DFT results

single Nb adatom at a triangular-microfacet step edge (B step) on the (111) face of Al; r2SCAN+rVV10 (remark: the adatom is metastable, as it's lower once it enters or rearranges the surface; the adatom is partly embedded, or the surface buckles under it); adsorption energy difference between the foot of the step and the terrace (step minus terrace, negative if the step is favored) -1.504 eV
single Sb adatom at a triangular-microfacet step edge (B step) on the (111) face of Ag; DFT-PBEsol; adsorption energy difference between the foot of the step and the terrace (step minus terrace, negative if the step is favored) -0.657 eV
single In atom adsorbed at a close-packed step of Nb(110); r2SCAN+rVV10 (remark: the program warned about an electronic state; the slab's magnetism may be an artefact); adsorption energy difference between the foot of the step and the terrace (step minus terrace, negative if the step is favored) -0.930 eV
single Ag adatom at a square-microfacet (A-type) step on the Ti(0001) surface; DFT-PBEsol; adsorption energy difference between the foot of the step and the terrace (step minus terrace, negative if the step is favored) -0.348 eV